Calculated properties

PET-OMAD-S (machine-learned potential) gives monoclinic Sc₆InGaN₈ [C2] a heat of formation of -1.5 eV/atom.

RPA@PBEsol gives cubic VS [Fm3̄m] (remark: not the ground state; doubtful: it includes the strain energy of another functional's geometry) a heat of formation of -0.8 eV/atom. When VS (B8, P63/mmc) is measured, the formation enthalpy is -188 kJ/mol, or -0.974 eV/atom (298 K).

LDA gives monoclinic AuPb₄P₂ [C2/m] (remark: doubtful: it includes the strain energy of another functional's geometry) a heat of formation of 0.1 eV/atom.

r2SCAN gives tetragonal MnCo₂Ni₉ [P4/mmm] a heat of formation of -0.1 eV/atom.

PET-OMat-S (machine-learned potential) gives monoclinic Sr₂Zn₂InGa₅ [C2] a heat of formation of -0.4 eV/atom.

MACE-MPA-0 (machine-learned potential) predicts that hexagonal YNaO₂ [P6₃/mmc] has a heat of formation of -2.7 eV/atom.

PBEsol gives orthorhombic NiNb₂O₆ [Cmmm] (remark: not the ground state) a heat of formation of -2.2 eV/atom.

MS1 predicts that TiMnIrPd [P42/mmc] has a heat of formation of -0.6 eV/atom.

RPA@r2SCAN predicts that tetragonal CaNiN [P4/mmm] (remark: doubtful: it includes the strain energy of another functional's geometry) has a heat of formation of -0.6 eV/atom.

r2SCAN predicts that trigonal CsAgGeF₆ [P312] has a heat of formation of -2.5 eV/atom.

PBEsol predicts that orthorhombic Rb₂PdF₃Cl [Amm2] has a heat of formation of -2.0 eV/atom.

HSE06 predicts that rhombohedral HgCd₂S₂Se [R3m] has a heat of formation of -0.6 eV/atom.

rVV10 predicts that triclinic C₁₄H₁₄F₂N₂OZn [P1̄] has a heat of formation of -0.3 eV/atom.

HSE06 predicts that tetragonal Sc₆In₂CN [P4/mmm] (remark: doubtful: it includes the strain energy of another functional's geometry) has a heat of formation of -1.0 eV/atom.

r2SCAN+rVV10 predicts that CaNiCoC2 [I-4m2] (remark: doubtful: it includes the strain energy of another functional's geometry) has a heat of formation of 0.0 eV/atom.

r2SCAN gives tetragonal In₃N₂As [I4̄m2] a heat of formation of 0.0 eV/atom.

LDA predicts that NaScW2O8 [P-3m1] has a heat of formation of -2.7 eV/atom.

HSE06 gives cubic MgHfNi₄ [F4̄3m] a heat of formation of -0.3 eV/atom.

r2SCAN predicts that tetragonal K₂SCl₄Br₂ [I4/mmm] has a heat of formation of -1.1 eV/atom.

WC predicts that NbSiC2 [P3m1] (remark: doubtful: it includes the strain energy of another functional's geometry) has a heat of formation of 0.0 eV/atom.

rev-vdW-DF2 predicts that tetragonal Fe₇Mn₃PdNi₃ [P4mm] (remark: doubtful: it includes the strain energy of another functional's geometry) has a heat of formation of 0.0 eV/atom.

r2SCAN predicts that monoclinic CsAsH [C2/m] has a heat of formation of -0.4 eV/atom.

r2SCAN+rVV10 predicts that LaNi [P63/mmc] has a heat of formation of -0.2 eV/atom. Experiment gives LaNi (CrB type, Cmcm) a formation enthalpy of -49.6 kJ/mol.

r2SCAN+rVV10 gives rhombohedral Ga₂B₂N₃As [R3m] a heat of formation of -0.5 eV/atom.

r2SCAN predicts that rhombohedral MgScAu₄Zn₂ [R3m] (R3m atomic arrangement with 75% mixed pairs) has a heat of formation of -0.5 eV/atom.

HSE06 gives cubic MgPt₂Ga [Fm3̄m] a heat of formation of -0.8 eV/atom.

PBEsol predicts that Pb2GeBeTe4 [Cmmm] has a heat of formation of 0.0 eV/atom.

PBEsol predicts that orthorhombic LiAg₂Cl₃ [Cmmm] (remark: doubtful: it relaxed to a cell whose proportions differ from the given one's by over 8%) has a heat of formation of -0.9 eV/atom.

PET-OMAD-S (machine-learned potential) predicts that InAlTe2 [R3m] has a heat of formation of -0.3 eV/atom.

AM05 gives cubic Cr₃Ni [Pm3̄n] a heat of formation of 0.1 eV/atom.

LDA gives monoclinic SnWS₂Se₂ [C2/m] (remark: doubtful: it includes the strain energy of another functional's geometry) a heat of formation of -0.4 eV/atom.

r2SCAN gives monoclinic Sn₃Ge₂Si₇ [Cm] a heat of formation of 0.1 eV/atom.